Simulation summary

| Formula | Symmetry | Theory | Result |
|---|---|---|---|
| Cu3Ag2Au4 | No. 12 | DFT (r2SCAN) | R(450 nm) 51 %; R(550 nm) 65 %; R(633 nm) 78 %; R(650 nm) 82 % |
| K2NaScBr6 | No. 14 | r2SCAN+rVV10 | average QTAIM atomic volume of K 21.7 Å3; average QTAIM atomic volume of Na 9.3 Å3; average QTAIM atomic volume of Sc 10.3 Å3; average QTAIM atomic volume of Br 40.0 Å3 |
| Cs2MnF4 | I4/mmm | r2SCAN+U | electron effective mass mn* (density of states) 0.45 m_0; effective density of states in the conduction band at room temperature 7.5e+18 per cm³; separation between the lowest conduction band and the next one of the same spin 0.82 eV; hole effective mass 34 m_0; m*_DOS,h 19 m_0; valence band effective density of states Nv at room temperature 2e+21 per cm³ |
| PaSbS4 | No. 12 | r2SCAN+rVV10 shifted to the HSE06 gap | calculated excess of the optical onset over the energy gap 0.47 eV; direct-transition absorption onset at α = 10 × 10⁴ cm⁻¹ 2.84 eV; direct-transition absorption coefficient α(589 nm) 0.00 per μm; ideal solar cell efficiency η (thickness L = 0.5 μm, direct absorption) 12.9 % |
| PaPtCu | No. 194 | DFT (r2SCAN) | R(450 nm) 52 %; R(550 nm) 49 %; R(633 nm) 55 %; R(650 nm) 55 % |
| LaPdZn11 | No. 12 | DFT (r2SCAN) | N(EF) 0.32 per eV per atom |
| Pd8Cu2Au3 | No. 10 | DFT (r2SCAN) | plasma energy 3.56 eV; vF,rms 2.76 ×10⁵ m/s; bulk resistivity × electron mean free path 13.6 ×10⁻¹⁶ Ω m²; ωp,min 2.99 eV; largest intraband plasma frequency 3.97 eV; figure of merit ρλ along the optimal transport axis 10.4 ×10⁻¹⁶ Ω m² |
| YZrIr | No. 62 | DFT (r2SCAN) | interband ε2 at 0.5 eV 66; interband ε2 at 0.75 eV 40; interband ε2 at 1 eV 24; interband ε2 at 1.25 eV 18; interband ε2 at 1.5 eV 18; interband ε2 at 2 eV 16 |
| CaNiAl2 | No. 63 | DFT (r2SCAN) | volume per atom 19 Å³/atom |
| LaYO3 | No. 11 | DFT (r2SCAN) | hole effective mass at 5° from the a axis 1.5 m_0; hole effective mass along b 4.0 m_0; mh at 5° to the (001) plane normal 5.0 m_0 |
| Fe2RuGa | P4/mmm | DFT (r2SCAN) | worst-axis ρ0λ 15.1 ×10⁻¹⁶ Ω m²; transport spin polarisation 34 % |
| W2Ni5Ir2 | P-1 | DFT (r2SCAN) | E_form -0.1 eV atom⁻¹ |
| AlTe | No. 12 | r2SCAN+rVV10 | hull distance 3 meV atom⁻¹; cohesive energy per atom 3.56 eV atom⁻¹; density 4.08 g/cc; formation energy with SOC -0.430 eV atom⁻¹ |
| Fr3KPo2 | No. 115 | r2SCAN+rVV10 | E_form -1.0 eV atom⁻¹ |
| ZrAuZn | No. 194 | DFT (r2SCAN) | real part of the dielectric function at 633 nm -2.4; imaginary part of the dielectric function at 633 nm 24 |
| C6H6BrNO2 | No. 14 | hybrid DFT (HSE06) | calculated bandgap energy 3.3 eV |